monolayer h-BN on Ru(10-11) / r2SCAN+rVV10 with HSE06 band edges / n-type barrier height 2.332 eV / p-type barrier height 3.289 eV
tetragonal Zr₅Te₄(100) contact to tetragonal Ga₂AsP(100) [zincblende (110)] / r2SCAN+rVV10 with HSE06 band edges (remark: this method failed a lab check: a barrier's change between two metals on one substrate) / n-type barrier height 0.53 eV / p-type barrier height 1.23 eV
ZrZn on CdTe(110) / r2SCAN with HSE06 band edges (remark: this method failed its lab check) / n-type barrier height -0.12 eV / p-type barrier height 1.37 eV
hexagonal WC(101̄1) contact to tetragonal MgSiAs₂(110) / r2SCAN+rVV10 with HSE06 band edges (remark: this method failed a lab check: a barrier's change between two metals on one substrate) / n-type barrier height 0.96 eV / p-type barrier height 0.80 eV
orthorhombic LaRh(001) contact to scheelite-type SrZnF₄(001) / r2SCAN+rVV10 with HSE06 band edges (remark: this method failed a lab check: a barrier's change between two metals on one substrate) / n-type barrier height 1.86 eV / p-type barrier height 5.79 eV
film of Nb on AlN(0001) / r2SCAN with HSE06 band edges (remark: this method failed its lab check) / n-type barrier height 2.85 eV / p-type barrier height 2.76 eV
DyLaO₃ on a GaN substrate / r2SCAN with hybrid band edges (remark: a learned potential made the glass; this method failed a lab check: barrier for electrons; 4f levels left out) / electron barrier from GaN into DyLaO₃ 1.639 eV
film of Hf₄CuSi₄ on Si(111) / r2SCAN with HSE06 band edges (remark: this method failed its lab check) / n-type barrier height 0.41 eV / p-type barrier height 0.70 eV